DFT results

When gaseous GeCl3(NHMe) (name: trichloro(methylamino)germane) is calculated with ωB97X-D3(BJ), the min. Ge-Cl distance (centre to ligand) is 2.119 Å, the max. central atom-ligand distance d(Ge-Cl) is 2.134 Å, the distance between the germanium and nitrogen atoms is 1.795 Å, the smallest angle subtended at germanium by two bonded chlorine atoms is 106 °, the widest angle at germanium between two Ge–Cl bonds is 110 ° and the smallest Cl–Ge–N bond angle is 109 °. When gaseous GeCl4⁻ (doublet, anion of: germanium tetrachloride) is calculated with ωB97X-D3(BJ), the min. Ge-Cl distance (centre to ligand) is 2.212 Å, the max. central atom-ligand distance d(Ge-Cl) is 2.353 Å, the smallest angle subtended at germanium by two bonded chlorine atoms is 100 ° and the widest angle at germanium between two Ge–Cl bonds is 148 °. We ran ωB97X-D3(BJ) on gaseous GeCl3(NH2) (name: aminotrichlorogermane) and found that its min. Ge-Cl distance (centre to ligand) is 2.116 Å, its max. central atom-ligand distance d(Ge-Cl) is 2.132 Å, its distance between the germanium and nitrogen atoms is 1.800 Å, its smallest angle subtended at germanium by two bonded chlorine atoms is 107 °, its widest angle at germanium between two Ge–Cl bonds is 111 ° and its smallest Cl–Ge–N bond angle is 108 °. When gaseous GeCl3(OiPr)⁺ (doublet, cation of: trichloro(isopropoxy)germane) is calculated with ωB97X-D3(BJ) (remark: the ion is at best metastable), the min. Ge-Cl distance (centre to ligand) is 2.075 Å, the max. central atom-ligand distance d(Ge-Cl) is 2.086 Å, the distance between the germanium and oxygen atoms is 1.889 Å, the smallest angle subtended at germanium by two bonded chlorine atoms is 114 °, the widest angle at germanium between two Ge–Cl bonds is 116 ° and the smallest Cl–Ge–O bond angle is 102 °.